Simulation summary

* inverse Heusler Fe₂CoSi (F4̄3m): HSEsol N(E) within ~0.2 eV of E_F 0.526 states/eV per atom, spin polarization near the Fermi level -49.44 %, max. atomic spin moment m_s 3.013 Bohr magnetons
* Hg2ZnSb2 (P3m1), -1% biaxial strain in the (0001) plane: LAK N(E) within ~0.2 eV of E_F 0.411 states/eV per atom
* trigonal Ta₅Nb (P3̄m1): r2SCAN (remark: doubtful) N(E) within ~0.2 eV of E_F 1.212 states/eV per atom
* tetragonal yttrium disilicide, +0.5% biaxial strain parallel to (110): vdW-DF3-opt2 N(E) within ~0.2 eV of E_F 0.373 states/eV per atom, strain-induced change in total energy 0.512 meV per atom, average in-plane stress (tensile positive) 0.934 GPa
* tetragonal Pt₂NiAl₃ (P4̄m2), at p = 12 GPa: r2SCAN N(E) within ~0.2 eV of E_F 0.446 states/eV per atom
* orthorhombic Sc₂Ga₃ (Immm), under biaxial strain of +1.5% in the (100) plane, other dimensions fixed: PBEsol N(E) within ~0.2 eV of E_F 0.741 states/eV per atom
* Zr2STe3 (Pm): vdW-DF N(E) within ~0.2 eV of E_F 0.188 states/eV per atom
* monoclinic NaZr₃O₆ (Cm): LDA N(E) within ~0.2 eV of E_F 0.341 states/eV per atom
* hexagonal TiSe₂ (titanium(IV) selenide) (P6₃mc), -1% biaxial strain parallel to (0001): HSE06+D3(BJ) N(E) within ~0.2 eV of E_F 0.161 states/eV per atom
* trigonal Mg₃Pd₄In₂ (P3̄m1): PBEsol N(E) within ~0.2 eV of E_F 0.353 states/eV per atom
* Zr6GeSi (P-6m2): vdW-DF3-opt2 N(E) within ~0.2 eV of E_F 0.726 states/eV per atom
* tetragonal CsAgF₄ (caesium tetrafluoroargentate(III)) (P4/mmm): r2SCAN N(E) within ~0.2 eV of E_F 0.205 states/eV per atom
* monoclinic RuCuAl₄ (C2/m), +3% [100] uniaxial strain, lateral dimensions fixed: r2SCAN N(E) within ~0.2 eV of E_F 0.220 states/eV per atom, uniaxial stress (tension positive) 7.138 GPa
* rhombohedral Pb₂Se₃ (R3̄m), fixed Sn₂Se₃ cell: HSE06 N(E) within ~0.2 eV of E_F 0.472 states/eV per atom
* orthorhombic AgAu₅Cu (Imm2): HSE06 N(E) within ~0.2 eV of E_F 0.222 states/eV per atom
* hexagonal Pd₂Ge (P6₃/mmc): SCAN N(E) within ~0.2 eV of E_F 0.488 states/eV per atom
* TaNi6Ga (P4/mmm): LDA N(E) within ~0.2 eV of E_F 0.207 states/eV per atom
* tetragonal Ba₂RuHgN (P4/mmm): r2SCAN N(E) within ~0.2 eV of E_F 0.508 states/eV per atom, modulus of rigidity (Hill average) 29.53 GPa, isotropic Young's modulus in the Voigt–Reuss–Hill (VRH) scheme 76.35 GPa, elastic constant C11 97.48 GPa, elastic constant C12 17.36 GPa, elastic constant C13 30.61 GPa
* monoclinic CrPd₂Ag₆ (C2/m): r2SCAN N(E) within ~0.2 eV of E_F 0.359 states/eV per atom, spin polarization near the Fermi level 24.13 %, max. atomic spin moment m_s 3.868 Bohr magnetons
* rhombohedral In₂B₂N₃P (R3m): MS-B86bl (remark: doubtful: the average over energy may be far from the value at the Fermi level itself, and can even change the other way) N(E) within ~0.2 eV of E_F 0.218 states/eV per atom
* Ag8Ga (I4/mmm): vdW-DF2 (remark: doubtful) N(E) within ~0.2 eV of E_F 0.341 states/eV per atom
* orthorhombic MgCrMn₂B₄ (Pmmm): HISS N(E) within ~0.2 eV of E_F 0.188 states/eV per atom
* hexagonal Sc₄InC₂Pb (P6̄m2): HSE06 N(E) within ~0.2 eV of E_F 0.240 states/eV per atom, modulus of rigidity (Hill average) 66.10 GPa, isotropic Young's modulus in the Voigt–Reuss–Hill (VRH) scheme 160.9 GPa, elastic constant C11 198.9 GPa, elastic constant C12 65.97 GPa, elastic constant C13 30.77 GPa
* orthorhombic Ni₂Se (Cmcm), +2% uniaxial deformation along [001]: LDA N(E) within ~0.2 eV of E_F 1.131 states/eV per atom